Computed values

r²SCAN predicts that Au2BaGeS4 (#20) has an electron DOS effective mass of 0.37 m_e, an effective density of states in the conduction band at 300 K of 5.6e+18 cm⁻³, a CB1–CB2 separation of 0.81 eV, a hole effective mass of 0.56 m_e, a density-of-states mass m_d* for holes of 0.57 m_e and an effective density of states for holes at T = 300 K of 1.1e+19 cm⁻³.
r2SCAN+rVV10 shifted to the HSE06 gap predicts that AuInS2 (#121) has an energy at which direct absorption first reaches 1 per micrometre of 3.36 eV, a theoretical offset of the absorption onset above the band gap of 0.52 eV, an energy at which direct absorption first reaches 10 per micrometre of 3.64 eV, a direct-transition absorption coefficient α(589 nm) of 0.00 per μm and a photovoltaic efficiency limit of a 0.5 μm film from direct optical transitions of 1.6 %.
r2SCAN+U predicts that Bi2CoO6Sn (#14) has a mean Co spin magnetic moment including the spin polarization it induces of 3 μ_B.
r²SCAN predicts that Ag4SSe2 (#12) has a σ_abs/V for a small spherical nanoparticle in water at λ = 400–700 nm of 9.5 μm²/μm³ and a σ_abs/V for a small spherical nanoparticle in water at λ = 700–1350 nm of 4.8 μm²/μm³.